Computed values

crystal; functional; remark; result
ZnTe with dopant densities of 10^15.4 cm⁻³ for P and 10^16 cm⁻³ for Cl after growth at 475 °C with anion share 0.45; our DFT code (r2SCAN); -; "log₁₀ of the valence-band hole concentration in cm⁻³ 16.45; acceptor transition level relative to the VBM 0.0447 eV; log10 of the compensating charge concentration in cm⁻³ 16; supersaturation Δμ 0.255 eV"
4H-SiC, doped with 10^18.9 cm⁻³ Al, grown at 1800 °C with anion share 1 and 10^−1 bar of hydrogen; VASP (PBEsol); hydrogen from H2 or its compound with the anion, whichever gives it the lower chemical potential; "log₁₀ of the valence-band hole concentration in cm⁻³ 18.16; log10 of the compensating charge concentration in cm⁻³ 13.77; log10 dopant solubility [cm^-3] 20.32; supersaturation Δμ -1.02 eV"